First-principles data

## sapphire (aluminum oxide), H_i-Hf_Al complex, charge 0, atom: Al with 1 H at 1.77 Å and 6 O at 1.88 to 2.06 Å, 1.8 Å from the defect
r²SCAN ΔSCF results
remark: such values missed their lab check, which had only other elements
Al 2p BE shift vs. pristine crystal: 0.11 eV
initial-state contribution to the Al 2p core-level shift relative to the perfect crystal: 0.25 eV
final-state relaxation contribution to the Al 2p BE shift from the perfect-lattice value: -0.14 eV

## Me-amd adsorbed on Rh(111), Me-amd: N,N'-dimethylacetamidinate
rev-vdW-DF2 results
remark: this method missed its lab check
formation energy relative to CH4(g), NH3(g) and H2(g): 2.96 eV

## model native oxide of Cu: Cu2O(100), bridging OH coverage 5.6 per nm², reaction O-H* + MoCl5 → O-MoCl4* + HCl at a full inhibitor layer of (dimethylamino)trimethylsilane (bound by SiMe3(NMe2) + H* → SiC3H9* + C2H7N; 2.8 per nm²), less one molecule per cell,, 1.43 nm² supercell, gas pressure 10 Pa
transition-state theory on rev-vdW-DF2//r²SCAN+rVV10 results
remark: not checked against measurements; with estimated vibrations
Arrhenius activation energy for reaction from the adsorbed state (400 °C): 0.81 eV
lg(k/s⁻¹) for the reaction starting from the adsorbed state, 400 °C: 6.9
log10 of the reverse rate constant in s⁻¹ at 400 °C: 8.8
decadic logarithm of the reaction probability per incident molecule at 400 °C: 0.0

## amorphous InGaZnO_x (In/Ga/Zn molar ratio 1/2/1), In atom (bonded to 6 O; 2.58 Å from the defect) at interstitial H (charge -1; as a hydroxyl; nearest metals In at 2.5 Å, In at 2.6 Å, In at 2.6 Å, Ga at 2.9 Å and In at 3.0 Å)
HSE06 on r²SCAN geometries results
remark: such values missed their lab check, which had only other elements; a learned potential made the glass; it may ionize in a larger cell; metals trap two of the electrons, and in HSE06 such forms are almost never as stable as charge +1; includes a lasting rearrangement of the glass
¹¹⁵In C_Q: 127 MHz